Calculated properties

Crystal & Symmetry & Case & Method & Remark & Principal ¹¹B hyperfine value (smallest in size) [MHz] & Principal ¹¹B hyperfine value (middle in size) [MHz] & Principal ¹¹B hyperfine value (largest in size) [MHz] & Core-polarization part of the isotropic ¹¹B hyperfine coupling [MHz] \\
\hline
h-boron nitride & P63/mmc, #194 & boron-site beryllium complexed with the boron vacancy, at the measured lattice, charge -1, spin 1/2, about C1 symmetry, nucleus: B with 3 N at 1.42 to 1.50 Å, 4.08 Å from the atom with the most spin & HSE06 & in a test radical the isotropic part was over 25% off the all-electron value & 7.56 & 7.71 & 11.9 & -0.74 \\